An In atom (neighbours O at 2.02, 2.12 and 2.14 Å; H at 1.75 Å; nearest metal Zn at 2.97 Å; 1.75 Å from the defect) at an O vacancy holding one H (charge +1; as H on metal; the missing O was bonded to 2 In and 1 Zn; nearest metals In at 2.1 Å, Zn at 2.5 Å, In at 2.6 Å, Zn at 2.9 Å and Zn at 3.7 Å) in InGaZnO4 in a low-density amorphous state at 4.75 g/cm³ was studied in r2SCAN ΔSCF (remark: not checked against measurements; a learned potential made the glass; without the cell's charged background, about 0.2 eV higher per unit of positive charge), where its In 3d binding energy relative to the average for indium in the defect-free film equals 0.51 eV.